- Ba5As3H (space group P6_3/mcm): r2SCAN+rVV10 d_NN(Ba–H) 3.01 Å, d_NN(Ba–As) 3.25 Å
- UHgI6 (space group P-1): r2SCAN+rVV10 net magnetic moment μ 0.25 μB/atom